When rhombohedral Zr4CN3 in No. 166 is calculated with r2SCAN, the surface energy of the lowest termination of the easiest face is 1.62 J/m² and the work function of the lowest termination of the easiest face is 2.38 eV.
We ran r2SCAN on a (301)-oriented surface of cubic bismuth copper nickel oxide BiCu3Ni4O12 in No. 204 and found that its surface energy is 1.3 J/m2.
We ran r2SCAN on orthorhombic intermetallic CaCuIn3 in No. 62 and found that its shear modulus is 32 GPa and its Young's modulus is 81 GPa.
When a (120)-oriented surface of orthorhombic Ba3Sb2O in No. 55 is calculated with r2SCAN+rVV10, the surface energy is 0.7 J/m2.
We ran r2SCAN on a neutral Ge vacancy in Gd2GeO5 in P21/c and found that its change of the net moment by a vacancy is 2 μB.
When rhombohedral calcium lanthanum tin oxide CaLa2SnO6 in No. 148 is calculated with r2SCAN, averaged at 300 K, over all directions, the mean hole mass is 1.48 mₑ.
When orthorhombic intermetallic NiPdGa in No. 62 is calculated with r2SCAN+rVV10, the energy of formation is -0.5 eV/atom.
We ran r2SCAN on monoclinic aluminum tantalum oxide AlTaO4 in No. 12 (element: O) and found that its energy of a vacancy of O in a face is 5.98 eV.
We ran r2SCAN on orthorhombic zirconium tin oxide ZrSn2O6 in No. 60 and found that its mean surface energy of the equilibrium shape is 1.45 J/m², its share of the equilibrium shape on its main form of face is 56 %, its flatness of the equilibrium shape is 1.05, its elongation of the equilibrium shape is 1.05, its sphericity of the equilibrium shape is 0.93 and its formation energy of a 5 nm particle is -2.322 eV per atom.
We ran r2SCAN+rVV10, against HSE06's band edges on Co at the Ga position in rhombohedral gallium telluride Ga7Te10 in No. 155 and found that its defect's acceptor level, above the valence-band top is 0.51 eV, its defect's deepest level, from the nearer band edge is 0.51 eV, its peak of the defect's emission is 0.53 eV and its defect's classical barrier to capture is 0.13 eV.
When the (001) surface of WGe2 in I4/mmm is calculated with r2SCAN, the adsorption energy of whole CO2 in r2SCAN is -0.07 eV.
When tetragonal niobium oxide Nb4O5 in No. 137 is calculated with r2SCAN, the density is 7.02 g/cm³, the energy above competing phases is 14 meV/atom and the cohesive energy is 6.85 eV/atom.